[GGA-PBE] Hf4FeSb2 (I4/mcm): lattice constant a = 10.81 Å, cell parameter along the c axis = 5.243 Å
[GGA-PBE] Zr3Mn3Bi2 (R32), no spin: lattice constant a = 7.566 Å, cell parameter along the c axis = 8.872 Å, mass density = 9.702 g/cm3, nearest-neighbor distance averaged over all atoms = 2.710 Å
[GGA-PBE] NdCoAuSi₃ (P-6m2) (remark: not the ground state): lattice constant a = 5.391 Å, cell parameter along the c axis = 3.951 Å, mass density = 8.089 g/cm3, nearest-neighbor distance averaged over all atoms = 2.577 Å
[GGA-PBEsol] ordered W₀.₅Mo₀.₅O₃ (P4cc), external pressure of 2.5 GPa: lattice constant a = 5.148 Å, cell parameter along the c axis = 7.858 Å, mass density = 5.992 g/cm3, nearest-neighbor distance averaged over all atoms = 1.816 Å, shortest Mo–X distance (X in the first shell) = 1.719 Å, longest Mo bond length in the first coordination shell = 1.888 Å
[GGA-PBEsol] CoFe (Pm-3m): lattice constant a = 2.797 Å, mass density = 8.708 g/cm3, nearest-neighbor distance averaged over all atoms = 2.423 Å [measured: a = 2.856 Å (wairauite), density 8.23 g/cm³ (wairauite, calculated from X-ray cell)]
[GGA-PBE] CdGeNP (P3m1), external pressure of 2 GPa: lattice constant a = 3.683 Å, cell parameter along the c axis = 6.235 Å, mass density = 5.214 g/cm3, nearest-neighbor distance averaged over all atoms = 2.063 Å, average of the 4 shortest interatomic distances from the P site = 2.437 Å
[r²SCAN] B20 CoSi (P2₁3), external pressure of 4 GPa: lattice constant a = 4.360 Å, mass density = 6.972 g/cm3, nearest-neighbor distance averaged over all atoms = 2.284 Å, shortest Si–X distance (X in the first shell) = 2.284 Å, longest Si bond length in the first coordination shell = 2.698 Å, volume strain ε_V = -1.546 % [measured: CoSi (FeSi type (B20), P213) at ambient pressure: a = 4.447 Å (X-ray diffraction); CoSi (cubic, P213) at ambient pressure: density 6.6 g/cm³]
[GGA-PBEsol] TiGe₂O₆ (C2), uniaxial strain ε = -1.5% along [001]: lattice constant a = 9.569 Å, unit-cell edge length b = 4.993 Å, cell parameter along the c axis = 5.693 Å, mass density = 3.532 g/cm3, nearest-neighbor distance averaged over all atoms = 1.753 Å, shortest Ge–X distance (X in the first shell) = 1.740 Å